DFT results

Task: estimate the r2SCAN on r2SCAN+rVV10 geometries result for a surface Si atom (bonded to Si and 3 Ge; 1.3 Å below the surface's top heavy atom) of H/Si0.5Ge0.5(100)-(2×1) with two H per dimer, one on each atom (remark: one random arrangement of the alloy).
Answer: atoms-in-molecules (AIM) charge on Si in the ground state 0.28 e and atoms-in-molecules (AIM) charge on Si with the core vacancy present and its charge counted -0.82 e

Q: What does r2SCAN give for C on Si's site next to a vacancy of N in β-Si3N4 in P63/m (charge +3, on the N site with 3 Si at 1.73 Å)?
A: The average Bader charge of 2 Si atoms 3.2 Å from the defect center (higher-valued of 2 types at that distance) is 3.08 e, the N Bader charge (one atom, 3.3 Å from the defect center) is -2.30 e, the average net Bader charge of 2 silicon atoms at a distance of 3.4 Å from the defect centre is 3.08 e and the N Bader charge (one atom, 3.9 Å from the defect center) is -2.29 e.